Simulation summary

Os3Sn7 in Im-3m, No. 229 by DFT-r2SCAN → total magnetic moment per atom 0.0 μB per atom
RbCu2I3 in Cmcm, No. 63 by r2SCAN+rVV10 → lowest zone-center optical phonon frequency 25 cm⁻¹, highest zone-centre phonon wavenumber with the longitudinal-optical (LO) correction 182 cm⁻¹
RhTeBr in Pnma, No. 62 by a learned potential, Reuss's bound at 300 K, on a structure that the potential relaxed and DFT didn't → K_R (300 K, MLIP) 52.5 GPa
SrBi2Sb2O9 in I4/mmm, No. 139 by DFT-r2SCAN → m*_DOS,e 0.52 m₀, m*_e along the lightest axis 0.31 m₀, maximum directional electron effective mass 2.12 m₀, energy of the next band above the CBM at the same k-point, relative to the CBM 1.45 eV, hole density-of-states effective mass 4.26 m₀, hole effective mass in the lightest direction 1.50 m₀
Ca3NiGa2Ge3 in P-62m by DFT-PBE → volumetric mass density 4.76 g/cc, energy relative to competing phases 144 meV per atom, cohesive energy 3.42 eV/atom, Fermi-level density of states 0.45 per eV per atom
Li9Cu5Si5 in I-4, No. 82 by r2SCAN, for the best-conducting or the mean polarisation → lowest plasmon energy for the most conductive or the average polarisation 2.65 eV
SrYS2 in P4/nmm, No. 129 by DFT-PBEsol → intrinsic resistivity at 300 K 61 μΩ cm
Pt5InSi in P4/mmm by DFT-r2SCAN → total magnetic moment per atom 0.0 μB per atom
cesium calcium hydride (CsCaH3) in P6_3/mmc, No. 194 by DFT-r2SCAN → volumetric mass density 2.43 g/cc, energy relative to competing phases 104 meV per atom, cohesive energy 2.37 eV/atom
Ge3TeF6 in P1 by the Bethe-Salpeter equation (on r2SCAN's bands) → E_b^BSE (lowest singlet exciton) 0.618 eV, exciton singlet–triplet splitting 326.3 meV
GdRh3B2 in P6/mmm, No. 191 by PBEsol, Reuss's bound at 300 K → B_R (300 K, PBEsol) 215.8 GPa
NaZn3BO5 in P1, No. 1 by DFT-r2SCAN → conduction-band effective mass 0.35 m₀
CdZr(BO3)2 in R-3, No. 148 by r2SCAN+rVV10 → total magnetic moment per atom 0.0 μB per atom
BaYAgTe3 in Cmcm, No. 63 by r2SCAN+rVV10 → total magnetic moment per atom 0.0 μB per atom
La2NiAuSn2 in P3m1, No. 156, element: Ni by DFT-r2SCAN → mean screening shift of the Ni 2p3/2 core level -0.25 eV
TiSnO4 in Cmm2, No. 35, temperature: 300 by DFT-r2SCAN → Γ_4ph/Γ_total of heat-carrying phonons at 300 K (r2SCAN, BTE) 10 %, κ-weighted median phonon MFP (r2SCAN, BTE, 300 K) 34.9 nm